Simulation summary

zircon (ZrSiO4), point defect Mn_Si | r2SCAN meta-GGA | shortest Mn–O bond length, q = +2 1.64 angstrom | off-center distance of the Mn dopant, charge state +2 0.00 angstrom | shortest Mn–O bond length, q = +1 1.68 angstrom | off-center distance of the Mn dopant, charge state +1 0.00 angstrom | shortest Mn–O bond length, q = 0 1.75 angstrom | off-center distance of the Mn dopant, charge state 0 0.00 angstrom